{"formula": "a-InGaZnO4 obtained at a quenching rate of 270 K ps⁻¹", "case": "H atom (neighbours Ga at 1.55 Å (which has 3 O); nearest O at 2.79 and 2.84 Å) at an O vacancy holding one H (charge -1; as H on metal; the missing O was bonded to 1 In, 1 Ga and 2 Zn; nearest metals Ga at 1.9 Å, Zn at 2.4 Å, Zn at 2.5 Å, In at 2.9 Å and Ga at 3.4 Å)", "xc": "HSE06 on r2SCAN geometries", "remark": "such values missed their lab check, which had only other elements; a learned potential made the glass; it may ionize in a larger cell; metals trap two of the electrons, and in HSE06 such forms are almost never as stable as charge +1", "quadrupole coupling C_Q of ²H [MHz]": 0.080, "field-gradient asymmetry η": 0.01}
{"formula": "the aqueous cleavage of the Si-C bond of Si(CH2SiH3)(OH)2-CH2SiH3 (a cluster model of SiC or SiCO) by water", "case": "3 further explicit waters, in pure water, direct path with no adduct", "xc": "r2SCAN-D4/SMD//B3LYP-D4", "remark": "this method missed its lab check; the change with temperature is unreliable", "log10 of the Eyring rate per bond in s⁻¹ (80 °C, in pure water)": -14.2, "log10 of the Eyring rate per bond in s⁻¹ (160 °C, in pure water)": -10.9}
{"formula": "lutetium silicide LuSi", "sg": "Cmcm", "case": "Si-rich by 0.2 at.%", "xc": "r2SCAN + dilute-defect thermodynamics", "remark": "this method missed its lab check on diffusion in compounds", "effective activation energy at 300 °C of diffusion by the Lu vacancy, formation plus migration (along c) [eV]": 2.95, "effective activation energy at 300 °C of diffusion by the Si vacancy, formation plus migration (along c) [eV]": 4.42, "effective activation energy at 300 °C of diffusion by the Lu antisite-vacancy pair, formation plus migration (along c) [eV]": 11.82, "effective activation energy at 300 °C of diffusion by the divacancy, formation plus migration (along c) [eV]": 4.86, "effective activation energy at 300 °C of diffusion by the Lu interstitial, formation plus migration (along c) [eV]": 9.41, "effective activation energy at 300 °C of diffusion by the Si interstitial, formation plus migration (along c) [eV]": 3.03}
{"formula": "low quartz (SiO2)", "case": "carbon on the silicon site next to aluminum on the silicon site (CSi–AlSi), charge 0, spin 1/2, about C1 symmetry, nucleus: C with 3 O at 1.24 to 1.30 Å, part of the defect, 2.52 Å from the atom with the most spin", "xc": "r2SCAN on HSE06 geometries", "remark": "in a test radical the isotropic part was over 25% off the all-electron value", "isotropic ¹³C hyperfine coupling a [MHz]": -0.14, "axial ¹³C hyperfine coupling b (A∥ = a + 2b) [MHz]": 0.95}